DFT results

Formula & Space group & Case & Functional & Remark & Result \\
\hline
monoclinic Zn$_2$SnCs$_2$Te$_4$ & No. 12 & - & r2SCAN+SOC & - & hole eff. mass (directional harmonic avg.) 0.822 m_0 \\
triclinic Al$_2$Au$_2$STe$_3$ & No. 1 & - & EV93 & - & hole eff. mass (directional harmonic avg.) 1.019 m_0 \\
MgZn4CdHg4Se4Te6 & P1 & - & EV93 & - & hole eff. mass (directional harmonic avg.) 0.248 m_0 \\
monoclinic calcium pyrovanadate & No. 12 & - & HSE06 & doubtful & hole eff. mass (directional harmonic avg.) 3.995 m_0 \\
ordered Al0.5In0.25Ga0.25Se0.5S0.5 & Cm & - & rev-vdW-DF2 & - & hole eff. mass (directional harmonic avg.) 0.360 m_0 \\
monoclinic SnMg$_2$Ge$_2$O$_8$ & No. 12 & - & HSE12s & - & hole eff. mass (directional harmonic avg.) 2.748 m_0 \\
monoclinic InMgCsAs$_2$ & No. 12 & - & AM05 & - & hole eff. mass (directional harmonic avg.) 0.559 m_0 \\
triclinic Hf$_2$Ag$_3$LiBa$_4$S$_{10}$ & No. 1 & - & PBEsol & - & hole eff. mass (directional harmonic avg.) 0.704 m_0 \\
rhombohedral GaInSTe & No. 160 & sheet, 2-layer slab & optB88-vdW & - & hole eff. mass (directional harmonic avg.) 2.260 m_0 \\
triclinic CaSrAs$_2$P$_4$ & No. 1 & - & PBEsol & doubtful: the gap is so narrow that the bands may be inverted & hole eff. mass (directional harmonic avg.) 0.367 m_0 \\
USOCl2 & R3m & - & MS2 & doubtful & hole eff. mass (directional harmonic avg.) 4.822 m_0 \\
trigonal ZnLiNaTe$_2$ & No. 156 & - & r²SCAN & - & hole eff. mass (directional harmonic avg.) 0.463 m_0; Hill shear modulus 15.48 GPa; Young's modulus (Voigt–Reuss–Hill average) 39.18 GPa; VRH Poisson's ratio 0.266; longitudinal sound speed in the polycrystalline material 3.307 km/s; transverse sound velocity v$_t$ of the polycrystalline aggregate 1.868 km/s \\
orthorhombic RuCs$_2$F$_2$I$_2$Br$_2$ & No. 69 & - & r²SCAN & doubtful & hole eff. mass (directional harmonic avg.) 2.300 m_0 \\
orthorhombic Pb$_2$SrSe$_3$ & No. 71 & - & HSE06 & - & hole eff. mass (directional harmonic avg.) 0.255 m_0 \\
Lu8O8H3F5 & R3m & - & PBEsol & - & hole eff. mass (directional harmonic avg.) 1.680 m_0; Hill shear modulus 63.46 GPa; Young's modulus (Voigt–Reuss–Hill average) 165.8 GPa; highest zone-center phonon frequency of the computed cell 1034 cm-1; mixing energy relative to LuOF and LuOH in the R-3m structure 11.22 meV atom⁻¹; VRH Poisson's ratio 0.306 \\
monoclinic ordered WS$_{1.5}$Te$_{0.5}$ & No. 12 & - & r2SCAN+D3(BJ) & - & hole eff. mass (directional harmonic avg.) 0.798 m_0 \\
Cs2PbCl2At2 & I4/mmm & - & r²SCAN & - & hole eff. mass (directional harmonic avg.) 0.843 m_0 \\
tetragonal HgPtCs$_2$Br$_6$ & No. 139 & - & PBEsol & doubtful & hole eff. mass (directional harmonic avg.) 0.173 m_0 \\
monoclinic SnK$_2$SeTe & No. 11 & - & r²SCAN & - & hole eff. mass (directional harmonic avg.) 0.444 m_0 \\
monoclinic InBiSb$_2$Se$_6$ & No. 8 & sheet, 2-layer slab & LDA & doubtful & hole eff. mass (directional harmonic avg.) 0.814 m_0 \\
trigonal ZrHf$_2$S$_3$Se$_3$ & No. 157 & sheet, 3-layer slab & r²SCAN & - & hole eff. mass (directional harmonic avg.) 0.231 m_0 \\
tetragonal Zr$_2$MgBaO$_6$ & No. 121 & - & PBEsol & - & hole eff. mass (directional harmonic avg.) 1.268 m_0 \\
HfSn2SiO8 & Immm & - & r²SCAN & - & hole eff. mass (directional harmonic avg.) 1.646 m_0 \\
orthorhombic ordered Ba$_{0.25}$Sr$_{0.75}$O$_2$ & No. 69 & - & PBEsol & doubtful & hole eff. mass (directional harmonic avg.) 1.661 m_0 \\